According to HSE, Ba4SiGe3N8 [#81] has a theoretical lowest direct band-gap energy E_dir of 3.936 eV.
According to HSE, NiCoTa4 [#67] has a theoretical E_gap of 0.0 eV.
At the rVV10+SOC level, CoNbSe2 [#115] (+1.2% biaxial strain in the (001) plane) shows a theoretical E_gap of 0.0 eV.
According to LDA, Y3N2 [#166] has a density of states N(E) averaged over approximately EF ± 0.2 eV of 0.653 states/eV per atom.
According to HSE, β-quartz germanium(IV) oxide [#180] (remark: doubtful) has a hole effective mass (harmonic mean over directions) of 3.440 m₀.
According to PET-MAD-S 1.6 (machine-learned potential), Magnéli phase purple tungsten oxide (+1.5% biaxial strain in the (001) plane) has an energy relative to the unstrained structure of 7.606 meV/atom and a ⟨σ∥⟩ (tension positive) of 6.064 GPa.
According to HSE, NiRh2Cs2S4 [#67] (-0.8% biaxial strain in the (001) plane) has a unit cell dimension a of 9.880 Å, a b of 15.09 Å, a unit-cell parameter c of 6.150 Å, a ρ of 4.771 g/cc, an average distance from each atom to its closest neighbor of 2.497 Å and a smallest first-neighbour distance of cesium of 3.366 Å.
At the TASK level, BiAlRbH [#160] (remark: doubtful) shows a hole effective mass (harmonic mean over directions) of 0.203 m₀.
At the GGA-PBEsol level, Ca5BaO6 [#12] (-1.5% biaxial strain in the (001) plane) (remark: doubtful) shows a hole effective mass (harmonic mean over directions) of 1.186 m₀.
At the r²SCAN level, AuTaBr6 [R-3] (at 8 GPa) shows a conduction-band effective mass of 0.95 m₀.
According to vdW-DF-cx, Ag4Mg6Ba [#187] has a formation energy per atom of -0.2 eV per atom.
According to GGA-PBEsol, TaRb2FrTe4 [#111] (P222 order with 67% unlike pairs) has a formation energy per atom of -0.7 eV per atom.